Relaxed structures from a DFT study of S at the asymmetric 82° grain boundary (-1 3 -2)/(-1 0 1) in C54 TiSi2

They can include metastable forms and reference structures, such as a clean host or a free molecule. Learned potentials proposed many of the starting structures, and made any amorphous part.

The guest in the perfect crystal (SSi96Ti48), relaxed in r2SCAN:
145
Lattice="12.6842 0 0 5.9324 12.5747 0 -0.2075 6.6507 12.6045" pbc="T T T"
Si 8.289 1.619 0.011
Si 6.159 5.976 0.075
Si 16.585 10.162 0.062
Si 12.544 3.94 0.327
Si 7.998 12.335 0.438
Si 10.263 8.194 0.455
Ti 3.898 7.452 0.591
Ti 14.32 11.619 0.596
Ti 6.172 3.267 0.654
Ti 12.529 1.206 0.976
Ti 10.356 5.493 0.996
Ti 7.993 9.619 0.98
Si 3.885 4.719 1.124
Si 14.319 8.911 1.118
Si 12.04 13.07 1.14
Si 8.705 3.655 1.224
Si 7.964 6.923 1.5
Si 5.746 11.064 1.514
Si 3.78 2.046 1.595
Si 10.492 2.372 1.626
Si 14.408 6.342 1.591
Si 12.069 10.46 1.639
Si 5.727 8.485 2.019
Si 16.178 12.548 2.029
Ti 1.594 3.597 2.171
Ti 12.073 7.673 2.179
Ti 9.822 11.932 2.171
Ti 7.995 1.499 2.569
Ti 5.679 5.786 2.586
Ti 16.16 9.91 2.562
S 12.085 4.984 2.692
Si 9.831 9.218 2.702
Si 7.583 13.356 2.705
Si 7.343 4.002 2.995
Si 5.435 2.81 3.088
Si 3.471 7.218 3.096
Si 13.91 11.356 3.098
Si 9.722 6.644 3.224
Si 7.579 10.79 3.21
Si 12.196 2.312 3.282
Si 3.445 4.593 3.604
Si 13.895 8.753 3.599
Si 11.655 12.913 3.636
Ti 9.865 3.876 3.673
Ti 7.562 8.115 3.731
Ti 5.332 12.227 3.751
Ti 13.858 6.015 4.086
Ti 11.663 10.23 4.139
Ti 9.384 14.391 4.157
Si 5.314 9.538 4.276
Si 15.792 13.674 4.289
Si 7.458 5.69 4.49
Si 1.272 3.291 4.707
Si 11.646 7.516 4.688
Si 9.411 11.683 4.676
Si 5.259 6.963 4.807
Si 15.757 11.084 4.787
Si 13.586 15.142 4.89
Si 9.419 9.085 5.183
Si 7.158 13.266 5.193
Ti 5.333 4.186 5.301
Si 11.618 4.893 5.288
Ti 3.056 8.378 5.316
Ti 13.515 12.546 5.315
Ti 9.447 6.368 5.744
Ti 7.158 10.546 5.712
Ti 17.604 14.739 5.722
Si 3.053 5.647 5.844
Si 13.504 9.828 5.844
Si 11.251 14.014 5.872
Si 9.418 3.642 6.228
Si 7.158 7.845 6.25
Si 4.909 12.005 6.252
Si 13.505 7.214 6.35
Si 11.258 11.398 6.364
Si 9.027 15.607 6.372
Si 7.151 5.162 6.82
Si 4.9 9.399 6.757
Si 15.354 13.579 6.764
Ti 0.827 4.489 6.898
Ti 11.255 8.679 6.901
Ti 9.01 12.874 6.894
Ti 4.91 6.667 7.293
Ti 15.342 10.851 7.283
Ti 13.097 15.052 7.3
Si 9.004 10.158 7.414
Si 6.76 14.342 7.431
Si 11.258 5.976 7.472
Si 2.659 8.124 7.816
Si 13.095 12.313 7.814
Si 10.844 16.518 7.814
Si 9.005 7.536 7.942
Si 6.757 11.723 7.931
Si 17.196 15.909 7.937
Si 2.662 5.51 8.329
Si 13.104 9.693 8.317
Si 10.848 13.899 8.331
Ti 9.014 4.802 8.474
Ti 6.745 8.996 8.466
Ti 4.51 13.185 8.471
Ti 13.105 6.977 8.863
Ti 10.841 11.168 8.852
Ti 8.6 15.362 8.863
Si 6.752 6.282 9.013
Si 4.494 10.451 8.996
Si 14.946 14.646 8.998
Si 10.854 8.448 9.405
Si 8.595 12.653 9.381
Si 6.346 16.822 9.396
Si 4.498 7.837 9.509
Si 14.95 12.033 9.505
Si 12.694 16.234 9.513
Si 10.855 5.811 9.912
Si 8.606 9.958 9.87
Si 6.345 14.211 9.904
Ti 2.259 9.301 10.042
Ti 12.701 13.502 10.029
Ti 10.44 17.692 10.038
Ti 8.607 7.277 10.427
Ti 6.32 11.483 10.415
Ti 16.784 15.662 10.434
Si 12.704 10.773 10.518
Si 2.258 6.575 10.57
Si 10.45 14.978 10.57
Si 6.321 8.781 10.967
Si 4.099 12.935 10.97
Si 14.539 17.126 10.967
Si 12.684 8.142 11.081
Si 10.501 12.395 11.054
Si 8.189 16.545 11.083
Si 6.343 6.121 11.481
Si 4.11 10.315 11.492
Si 14.542 14.513 11.472
Ti 10.416 9.605 11.646
Ti 8.207 13.859 11.614
Ti 5.938 17.989 11.618
Si 8.305 11.331 11.841
Ti 4.094 7.581 12.005
Ti 14.534 11.768 12
Ti 12.289 15.98 12.005
Si 10.448 6.849 12.142
Si 5.936 15.258 12.148
Si 1.835 9.05 12.528
Si 12.332 13.267 12.511
Si 10.032 17.431 12.536
